An O atom (of a hydroxyl; neighbours Ga at 1.89 Å (which has 4 O), Ga at 2.00 Å (4 O); H at 1.035 Å; 1.03 Å from the defect) at an O vacancy holding two H (charge +2; as one H on metal and a hydroxyl; the missing O was bonded to 3 Ga; nearest metals Ga at 1.8 Å, Ga at 1.8 Å, Ga at 2.3 Å, Ga at 2.9 Å and Ga at 3.3 Å) in glassy Ga2O3 was studied in LAK ΔSCF on r2SCAN geometries (remark: a learned potential made the glass; without the cell's charged background, about 0.2 eV higher per unit of positive charge), where its O 1s BE shift vs. mean O BE of the defect-free film equals 0.81 eV.

Within HSE06 ΔSCF on r2SCAN+rVV10 geometries, a C atom (in C12H21O5Ti; bonded to 3 C and Ti; C-C 1.38 to 1.52 Å, C-Ti 2.65 Å; one of 2 alike) of the adsorbed product of the step O-Ti(C5Me5)(OMe)2* + O3 → O-Ti(OMe)2(C5Me5O3)* (earlier: Ti(C5Me5)(OMe)3 binds at O-H and loses OMe as MeOH) on α-cristobalite SiO2(101) with 4.9 Q³ silanols/nm² (surface coverage 0.61 nm⁻²) (remark: its lab check passed, but had no case like this; the product may have lower forms) is found to have a C 1s BE (vs. E_vac of the adsorbate-free surface, one-point calibration to experiment) of 290.12 eV.

The Ge_Al–Ca_Al complex in alpha-alumina (charge -1, spin 1/2, about C3 symmetry, nucleus: Al with 6 O at 1.82 to 1.99 Å, 2.83 Å from the atom with the most spin, mean of 3 alike) was studied in HSE06 (remark: this charge is never the stable one; the isotropic part lacks core polarization), where its aluminum-27 A-tensor principal value closest to zero equals -3.24 MHz, its intermediate-magnitude principal value of the ²⁷Al hyperfine tensor equals -4.54 MHz and its ²⁷Al principal hyperfine constant A_ii (largest in magnitude) equals -4.82 MHz.

Within r²SCAN, cubic Ru (ruthenium) [Fm-3m] ([100] tensile test under a steady hydrostatic tensile preload of 2 GPa, otherwise free to deform, stress and strain zeroed after preloading) (remark: past the first instability in r2SCAN) is found to have a strain enthalpy at 7.5% tensile strain of 74.5 meV/atom, a strain enthalpy at 10% tensile strain of 129.9 meV/atom, a strain enthalpy at 12.5% tensile strain of 197.7 meV/atom, a strain enthalpy at 15% tensile strain of 275.8 meV/atom, a strain enthalpy at 17.5% tensile strain of 361.3 meV/atom and a strain enthalpy at 20% tensile strain of 451.4 meV/atom.

The recoil ejection of ZnF from the surface of reconstructed OH-terminated amorphous InGaZnO4 after addition of HF at 3.4 per nm² (ZnF (bridging ligands included) given a 8.927 eV kick normal to and out of the surface, 3 Zn-O and 1 F-Zn bonds to the surface, Zn lying 1.29 Å below the top atom, 1.16 nm² lateral cell, 0 K, one MD run, desorbing fragment = kicked atoms with retained ligands, minus any fragments that broke loose) was studied in r2SCAN molecular dynamics (remark: may be off, as the trajectory didn't conserve energy well; a learned potential made the glass), where its rise of the departing fragment at 119.8 fs equals 3.52 Å, its rise of the departing fragment at 154.3 fs equals 4.01 Å and its rise of the departing fragment at 203.78 fs equals 4.50 Å.

Within rev-vdW-DF2, MoO2Br2 adsorbed on Si-terminated Mo3Si(110) precovered with 17.7 Mo per nm² (1.35 nm² cell) (remark: this method missed its lab check on clean surfaces; it may split as it lands) is found to have an adsorption energy (negative values indicate binding) of -7.54 eV.

Within r2SCAN+rVV10 on rev-vdW-DF2 geometries, an ordered monolayer of the thiol C6HF5S (R-SH → RS* + H*, R = pentafluorophenyl, H* on a surface anion) on adsorbate-free monoclinic HfO2(001) surface (surface density 1.9 molecules per nm², 1 in each cell) (remark: this kind of calculation missed its lab check; such changes were mostly too negative; the surface may rebuild to a lower form; the reference surface relaxed to a lower form) is found to have a work function shift relative to the uncoated surface, from the vacuum potential step in the absence of band bending of 0.46 eV.

tellurium-doped GaAlAs2 (P-4m2) containing 3.4×10²⁰ cm⁻³ of substitutional Te_As (1.56% of that sublattice) (ordered alloy, periodically repeated neutral dopants, lattice constants fixed at the undoped r2SCAN values, no SOC) was studied in LAK on r2SCAN geometries (remark: not checked against measurements), where its doped-to-undoped band velocity ratio at the Fermi surface, corrected for supercell band folding equals 1, its fraction of spectral weight remaining in the unfolded band at the Fermi surface (FS) equals 98 %, its Te contribution to the band at the Fermi level equals 1.8 % and its percentage contribution of the replaced atom to the undoped band at the Fermi level equals 0.6 %.